Calculated properties

With r2SCAN, we obtain for In3ZnY3 (space group C2/m, No. 12) a total magnetic moment per atom of 0.10 Bohr magnetons per atom.
With r2SCAN, we obtain for La2Zn3Si6 (space group Cmcm) an average interband contribution to Im(ε) in the 800–2500 nm range of 18.
With r2SCAN, we obtain for Sn4Li6O11 (space group P-1, No. 2) a theoretical bandgap of 3.24 eV.
With r2SCAN, we obtain for PtFeTa4 (space group P4/mcc, No. 124) a first-neighbor distance r(Fe–Fe) of 2.54 Å, a first-neighbor distance r(Pt–Pt) of 2.54 Å and a distance between the nearest tantalum and iron atoms of 2.61 Å.
Calculations on Ba5P2OSe (space group Cmc21, No. 36) with r2SCAN+rVV10 yield an average partial charge on barium by Bader partitioning of 1.34 e, an average partial charge on phosphorus by Bader partitioning of -1.91 e, an average partial charge on oxygen by Bader partitioning of -1.44 e and an average partial charge on selenium by Bader partitioning of -1.43 e.
Calculations on Sc2Ga3Al3 (space group Pmmm) with r2SCAN yield a bare plasma frequency ω_pl of 5.82 eV, a v_F,rms of 8.41 ×10⁵ m/s, an interconnect figure of merit ρλ of 13.4 ×10⁻¹⁶ Ω m², a lowest plasma frequency ω_p of 5.68 eV, a ħω_p (max) of 5.92 eV and a ρλ product along the best axis of 13.2 ×10⁻¹⁶ Ω m².
With r2SCAN, we obtain for PdRbFr2F6 (space group I4/mmm, No. 139) an average volume per atom of 20.8 Å³ per atom.
With r2SCAN, we obtain for Co3FeS8 (space group R-3) an average volume per atom of 13.8 Å³ per atom.